Calculated properties

the gas-phase dissociative electron attachment e⁻ + ZrCl3(O2CH) → ZrCl3⁻ + O2CH by PBE0-D3(BJ)//ωB97X-D3(BJ) (remark: not checked against measurements; a ground state's spin is unsure) → reaction threshold energy from thermochemistry at 0 K 3.78 eV
the gas-phase dissociative ionization e⁻ + MoCl(NCMe)2 → MoCl(NCMe) + MeCN⁺ + 2 e⁻, NCMe: acetonitrile by B2GP-PLYP-D3(BJ)//ωB97X-D3(BJ) (remark: not checked against measurements; a ground state's spin is unsure) → reaction threshold energy from thermochemistry at 0 K 12.42 eV
dissociative electron attachment to gas-phase SiCl<sub>2</sub>(OSiH<sub>3</sub>) forming SiH<sub>3</sub>O⁻ and SiCl<sub>2</sub> by r2SCAN-D4//ωB97X-D3(BJ) (remark: not checked against measurements) → reaction threshold energy from thermochemistry at 0 K 0.81 eV
gas-phase dissociative electron attachment e⁻ + BCl(OEt) → B(OEt)⁻ (as loosely held pieces) + Cl by CCSD(T)//ωB97X-D3(BJ) (remark: not checked against measurements) → reaction threshold energy from thermochemistry at 0 K 2.21 eV
gas-phase ion-pair formation e⁻ + InMe2 → InMe⁺ + CH3⁻ + e⁻ by PBE0-D3(BJ)//ωB97X-D3(BJ) (remark: not checked against measurements) → reaction threshold energy from thermochemistry at 0 K 8.48 eV
electron-induced dipolar dissociation of gaseous NbFCl<sub>2</sub> into Cl⁻ and NbFCl⁺ by PBE0-D3(BJ)//ωB97X-D3(BJ) (remark: not checked against measurements) → reaction threshold energy from thermochemistry at 0 K 8.97 eV
MoCl<sub>3</sub>Br + Br⁻ channel of DEA to gaseous MoCl<sub>3</sub>Br<sub>2</sub> by ωB97M-V//ωB97X-D3(BJ) (remark: not checked against measurements) → reaction threshold energy from thermochemistry at 0 K -2.24 eV
the gas-phase dissociative electron attachment e⁻ + HfCpCl3 → HfCl3 + Cp⁻ by PBE0-D3(BJ)//ωB97X-D3(BJ) (remark: not checked against measurements) → reaction threshold energy from thermochemistry at 0 K 2.71 eV
the gas-phase dissociative electron attachment e⁻ + CrCl → Cr + Cl⁻ by r2SCAN-D4//ωB97X-D3(BJ) (remark: not checked against measurements) → reaction threshold energy from thermochemistry at 0 K 0.27 eV
gas-phase dissociative ionization e⁻ + TiMe3 → TiMe2 + CH3⁺ + 2 e⁻ by CCSD(T)//ωB97X-D3(BJ) (remark: not checked against measurements) → reaction threshold energy from thermochemistry at 0 K 12.68 eV
gas-phase dissociative ionization e⁻ + iPr-fmd → (CH3)2CHNCNCH(CH3)2⁺ + H + 2 e⁻, parent molecule: the neutral radical of the N,N'-diisopropylformamidinato ligand by ωB97M-V//ωB97X-D3(BJ) (remark: not checked against measurements) → reaction threshold energy from thermochemistry at 0 K 9.77 eV
the gas-phase dissociative ionization e⁻ + Se(NH2)2 → Se(NH2)⁺ + NH2 + 2 e⁻ by ωB97M-V//ωB97X-D3(BJ) (remark: not checked against measurements; spin-contaminated) → reaction threshold energy from thermochemistry at 0 K 10.83 eV
gas-phase dissociative electron attachment e⁻ + SiEt(NMe2) → SiEt + NMe2⁻ by B2GP-PLYP-D3(BJ)//ωB97X-D3(BJ) (remark: not checked against measurements) → reaction threshold energy from thermochemistry at 0 K 3.53 eV
gas-phase dissociative electron attachment e⁻ + CrO2HEt → CrO2H⁻ + C2H5 by B2GP-PLYP-D3(BJ)//ωB97X-D3(BJ) (remark: not checked against measurements; the double hybrid and the other functionals disagree) → reaction threshold energy from thermochemistry at 0 K 0.73 eV
gas-phase dissociative electron attachment e⁻ + nBuNH2 → CH3CH2CH2CHNH2 + H⁻, parent molecule: butylamine by ωB97M-V//ωB97X-D3(BJ) (remark: not checked against measurements) → reaction threshold energy from thermochemistry at 0 K 3.10 eV
dissociative ionization of gas-phase (CF<sub>3</sub>)<sub>2</sub>C=CH<sub>2</sub> by electron impact to give F⁺ + CF<sub>3</sub>C(CF<sub>2</sub>)CH<sub>2</sub> + 2e⁻, parent molecule: hexafluoroisobutene by r2SCAN-D4//ωB97X-D3(BJ) → reaction threshold energy from thermochemistry at 0 K 22.13 eV
gas-phase dissociative electron attachment e⁻ + MoCp(allyl) → MoCp⁻ + allyl by ωB97M-V//ωB97X-D3(BJ) (remark: not checked against measurements; a ground state's spin is unsure) → reaction threshold energy from thermochemistry at 0 K 2.81 eV
gas-phase dissociative electron attachment e⁻ + AlH2(nBu) → AlH2 + nBu⁻ by r2SCAN-D4//ωB97X-D3(BJ) (remark: not checked against measurements) → reaction threshold energy from thermochemistry at 0 K 3.22 eV
gas-phase electron-impact dissociative ionization ScBr<sub>2</sub>(NH<sub>2</sub>) + e⁻ → Br⁺ + ScBr(NH<sub>2</sub>) + 2e⁻ by ωB97M-V//ωB97X-D3(BJ) (remark: not checked against measurements) → reaction threshold energy from thermochemistry at 0 K 16.30 eV
the gas-phase dissociative electron attachment e⁻ + AsH2I → AsH2 + I⁻ by PBE0-D3(BJ)//ωB97X-D3(BJ) (remark: not checked against measurements) → reaction threshold energy from thermochemistry at 0 K -0.86 eV
gas-phase dissociative ionization e⁻ + GaBr3(OMe2) → GaBr3⁺ + Me2O + 2 e⁻ by ωB97M-V//ωB97X-D3(BJ) (remark: not checked against measurements) → reaction threshold energy from thermochemistry at 0 K 11.36 eV
gas-phase dissociative ionization e⁻ + SiH3(vinyl) → SiH3 + C2H3⁺ + 2 e⁻ by CCSD(T)//ωB97X-D3(BJ) (remark: not checked against measurements) → reaction threshold energy from thermochemistry at 0 K 12.69 eV
process TiH<sub>4</sub>(g) + e⁻ → TiH<sub>3</sub>⁺(g, rearranged) + H(g) + 2e⁻ by PBE0-D3(BJ)//ωB97X-D3(BJ) (remark: not checked against measurements) → reaction threshold energy from thermochemistry at 0 K 9.24 eV
GeO(OH)⁻ + OH channel of dissociative attachment to GeO(OH)<sub>2</sub> in the gas phase by r2SCAN-D4//ωB97X-D3(BJ) (remark: not checked against measurements) → reaction threshold energy from thermochemistry at 0 K 0.92 eV